Computed values

GGA-PBEsol run on hydroxylated (101) face of α-cristobalite SiO2 with 4.9 OH nm⁻² present as single silanols, band of the skeletal bend at N bonded to two C and Hf (mixed with the skeletal bend at Hf bonded to N and four O; one mode per cell) at the reacting site before the step O-Hf(NEtMe)(OH)2* + H2O → O-Hf(OH)3* + HNEtMe (earlier: Hf(NEtMe)4 binds at O-H and loses NEtMe as HNEtMe, then H2O replaces the grafted group's NEtMe with OH, releasing HNEtMe (twice)), simulation cell of 1.6 nm² (remark: not checked against measurements) finished: per-cell infrared absorption intensity for light polarized normal to the surface = 21 km/mol
HSE06 run on zinc-blende ZnS [F-43m], Ag on Zn's site next to a vacancy of S, in its lowest form at each charge (remark: not checked against measurements) finished: change in defect formation energy at -1.5% volumetric strain under hydrostatic deformation, charge state -1, Fermi level at the VBM = -173 meV, change in defect formation energy at +1.5% volumetric strain under hydrostatic deformation, charge state -1, Fermi level at the VBM = 155 meV, strain-induced change in formation energy of the defect in charge state -1 with the Fermi level at the valence band maximum, most favourable orientation, (001) biaxial strain of -2% = -263 meV, strain-induced change in formation energy of the defect in charge state -1 with the Fermi level at the valence band maximum, most favourable orientation, (001) biaxial strain of +2% = 59 meV, formation energy at -1% strain under [110] uniaxial stress relative to the unstrained crystal, charge state -1, energetically most favourable orientation, Fermi level at the valence band maximum = -97 meV, formation energy at +1% strain under [110] uniaxial stress relative to the unstrained crystal, charge state -1, energetically most favourable orientation, Fermi level at the valence band maximum = 9 meV
G0W0@ωB97X-D3(BJ)//ωB97X-D3(BJ) run on gaseous B(OiPr)3, name: triisopropoxyborane (remark: not checked against measurements) finished: BE of occupied level 18 (levels counted from the highest, degeneracies grouped) = 22.5 eV, BE of occupied level 19 (levels counted from the highest, degeneracies grouped) = 24.7 eV, BE of occupied level 20 (levels counted from the highest, degeneracies grouped) = 30.9 eV, BE of occupied level 21 (levels counted from the highest, degeneracies grouped) = 32.1 eV
r²SCAN run on amorphous In-Ga-Zn-O (In:Ga:Zn = 1:4:1), O atom (bonded to 2 Ga and 1 Zn at 1.81 to 2.05 Å), pristine, quenched model 8 (remark: such values missed their lab check; a learned potential made the glass) finished: ¹⁷O C_Q = 4.91 MHz, EFG tensor asymmetry = 0.78
DD-r2SCAN run on wurtzite GaN [P63mc], As on N's site next to B on Ga's site, net spin 0 μB at charge +2 and 1 μB at charge +1 (remark: such values missed their lab check) finished: E(q = +2, Req of q = +1) − E(q = +2, Req of q = +2) = 0.70 eV, E(q = +1, Req of q = +2) − E(q = +1, Req of q = +1) = 2.07 eV
r2SCAN+rVV10 run on β-Si3N4(0001) surface terminated with 6.0 NH2 and 6.0 NH per nm², gain peak (mostly the symmetric C-H stretch of CH3 bonded to O) in the infrared difference spectrum (after less before, reacting groups only, field normal to the surface, 20 cm-1 line width) of the step N-H* + SiPh(OMe)3 → N-SiPh(OMe)2* + MeOH, simulation cell of 1.5 nm² (remark: not checked against measurements; the product may have lower forms) finished: IR intensity increase ΔI per cell, as one line of the same peak height = 33 km/mol
r²SCAN run on 4H-SiC, Cl_C-B_Si pair, 4H polytype, 0 charge state, C site with 4 Si neighbors at 1.88–1.90 Å and Si site with 4 C neighbors at 1.88–1.89 Å finished: q_Bader(C) averaged over 2 atoms 3.9 Å from the defect center = -2.74 e, net atomic charge from Bader analysis for one C atom 4.1 Å from the center of the defect = -2.74 e
HISS run on ordinary near-interface As–As bond in Al2O3/GaAs(001) (As-terminated substrate), 1.0 Å into the GaAs from interface 1, the upper As-terminated (001) face of GaAs against Al2O3, total charge 0, reaction: among the atoms of As-As + HF, a step that breaks As-H and forms As-H (remark: one path at one site in one model; not checked against measurements) finished: reaction energy = 0.59 eV
HSE06 run on alpha-Al2O3 [R-3c], C on O's site next to Ca on Al's site, charge 0, spin 1/2, about C1 symmetry, nucleus: Al with 5 O at 1.85 to 1.99 Å and 1 C at 2.14 Å, 2.14 Å from the atom with the most spin (remark: this charge is never the stable one; the isotropic part lacks core polarization) finished: smallest-magnitude principal value of the ²⁷Al hyperfine tensor = 56.5 MHz, principal ²⁷Al hyperfine coupling of second-largest magnitude = 57.2 MHz, ²⁷Al principal hyperfine constant Aii (largest in magnitude) = 80.6 MHz
HSE06 run on zinc-blende GaP [F-43m], Sb_Ga center, lowest-energy configuration for each charge state (remark: not checked against measurements) finished: hydrostatic strain-induced shift in formation energy for charge state q = 0 at ΔV/V = -1.5% = 149 meV, hydrostatic strain-induced shift in formation energy for charge state q = 0 at ΔV/V = +1.5% = -146 meV, strain-induced shift in formation energy under +2% in-plane biaxial strain on (001), charge state q = 0 = -246 meV, ΔEf (q = 0) at +1% strain under uniaxial stress along [110] = -102 meV
LDA on r2SCAN+rVV10 geometries run on Pca2_1 Hf0.5Zr0.5O2 (001) slab in vacuum (6 cation layers), polar axis c, Hf and Zr in alternate planes, with 1 × (O replaced by N on the positive face and O replaced by F on the negative face) per 26 Å² cell (remark: not checked against measurements; rough, as the bare film leaves this phase) finished: energy change from the bare film (per pair of charges put on the faces, taking up HF and NH3 and giving off H2O, negative if favorable) = 2.072 eV
PBEsol ΔSCF on r2SCAN+rVV10 geometries run on clean wz-ZnO(10-10) surface, Zn atom (in C2H5Zn; bonded to C, and to O of the surface) of the adsorbed product of the step ZnEt2 → ZnEt* + Et*, adsorption density 0.75 nm⁻² (remark: its lab check passed, but had no case like this; the product may have lower forms) finished: binding energy offset of the zinc 2p3/2 photoemission peak from the substrate's own peak = 1.45 eV